Simulation summary

tetragonal MnAgAuGa (P-4m2) | r2SCAN meta-GGA | shortest Mn–Ag bond length: 2.76 Å | shortest Mn–Au bond length: 2.76 Å | shortest Ag–Ga bond length: 2.77 Å | shortest Au–Ga bond length: 2.77 Å
monoclinic C$_{14}$H$_{12}$MnN$_2$O$_6$ (P2$_1$/c) | r2SCAN+rVV10 | shortest H–O bond length: 0.98 Å | shortest H–C bond length: 1.08 Å | shortest C–O bond length: 1.25 Å | N–N nearest-neighbor distance: 1.26 Å | C–C nearest-neighbor distance: 1.38 Å | shortest Mn–O bond length: 2.13 Å
monoclinic Ba$_6$Bi$_3$Sb (P2$_1$/c) | r2SCAN+rVV10 | shortest Ba–Sb bond length: 3.36 Å | shortest Ba–Bi bond length: 3.40 Å
monoclinic V$_2$Ni$_3$Pd$_4$ (C2/m) | r2SCAN meta-GGA | shortest V–Ni bond length: 2.50 Å | shortest Ni–Pd bond length: 2.56 Å
K7O2I2Cl (I4/mmm) | r2SCAN+rVV10 | shortest K–O bond length: 2.54 Å | shortest K–I bond length: 3.56 Å | shortest K–Cl bond length: 3.57 Å
monoclinic Ca$_2$Au$_2$BiSb (Pm) | r2SCAN+rVV10 | shortest Au–Sb bond length: 2.88 Å | shortest Ca–Au bond length: 2.89 Å | shortest Au–Bi bond length: 2.94 Å
monoclinic Rb$_2$BaCdBr$_6$ (P2$_1$/c) | r2SCAN+rVV10 | shortest Cd–Br bond length: 2.76 Å | shortest Ba–Br bond length: 3.15 Å | shortest Rb–Br bond length: 3.39 Å
tetragonal Ba$_2$MgPt$_4$Zn$_3$ (P-4m2) | r2SCAN meta-GGA | shortest Pt–Zn bond length: 2.56 Å | shortest Mg–Pt bond length: 2.66 Å | shortest Ba–Zn bond length: 3.36 Å
orthorhombic ScHf$_5$Fe$_6$ (Immm) | r2SCAN meta-GGA | shortest Hf–Fe bond length: 2.68 Å | shortest Sc–Fe bond length: 2.72 Å
Ca4Th3PuN8 (R-3m, no. 166) | r2SCAN meta-GGA | shortest Pu–N bond length: 2.42 Å | shortest Th–N bond length: 2.46 Å | shortest Ca–N bond length: 2.62 Å
tetragonal PrGdV$_2$O$_8$ (I-4m2) | r2SCAN meta-GGA | shortest V–O bond length: 1.71 Å | shortest Gd–O bond length: 2.38 Å | shortest Pr–O bond length: 2.41 Å
tetragonal CuGaAlO$_4$ (P4$_1$22) | r2SCAN+U | shortest Ga–O bond length: 1.84 Å | shortest Al–O bond length: 1.85 Å | shortest Cu–O bond length: 1.97 Å
orthorhombic Hf$_6$ZrIn (Amm2) | r2SCAN meta-GGA | Hf–Hf nearest-neighbor distance: 3.08 Å | shortest Hf–In bond length: 3.14 Å | shortest Hf–Zr bond length: 3.14 Å
La4Ag2S (C2/m) | r2SCAN meta-GGA | shortest La–S bond length: 2.87 Å | Ag–Ag nearest-neighbor distance: 2.95 Å
trigonal TlNpSnBr$_6$ (P-31c) | r2SCAN+rVV10 | shortest Np–Br bond length: 2.90 Å | shortest Sn–Br bond length: 2.97 Å | shortest Tl–Br bond length: 3.27 Å
tetragonal BaAu$_2$In$_2$ (I4/mmm) | r2SCAN meta-GGA | Au–Au nearest-neighbor distance: 2.83 Å | shortest Au–In bond length: 2.84 Å | shortest Ba–Au bond length: 3.57 Å
orthorhombic RbNa$_8$Ga$_3$P$_6$ (Pnma) | r2SCAN meta-GGA | shortest Ga–P bond length: 2.24 Å | shortest Na–P bond length: 2.90 Å | shortest Na–Ga bond length: 3.16 Å | shortest Rb–P bond length: 3.48 Å
MgPt2Sn2 (Pmmn) | r2SCAN meta-GGA | shortest Mg–Pt bond length: 2.73 Å | shortest Pt–Sn bond length: 2.74 Å
hexagonal Hf$_2$MnNi$_3$ (P6$_3$/mmc) | r2SCAN meta-GGA | Ni–Ni nearest-neighbor distance: 2.44 Å | shortest Mn–Ni bond length: 2.46 Å | shortest Hf–Ni bond length: 2.85 Å
rhombohedral Tl$_4$Dy$_3$TmS$_8$ (R-3m) | r2SCAN+rVV10 | shortest Tm–S bond length: 2.71 Å | shortest Dy–S bond length: 2.74 Å | shortest Tl–S bond length: 3.20 Å
cubic V$_6$FeCo (Pm-3) | r2SCAN meta-GGA | V–V nearest-neighbor distance: 2.31 Å | shortest V–Co bond length: 2.59 Å | shortest V–Fe bond length: 2.59 Å
RbLi2CuSe2 (I4/mmm) | r2SCAN+rVV10 | shortest Cu–Se bond length: 2.21 Å | shortest Li–Se bond length: 2.60 Å | shortest Rb–Cu bond length: 3.26 Å
La2Pd (Pnma) | r2SCAN meta-GGA | shortest La–Pd bond length: 2.85 Å
Y5ZrSb6 (C2/m) | r2SCAN+rVV10 | shortest Zr–Sb bond length: 2.98 Å | shortest Y–Sb bond length: 3.06 Å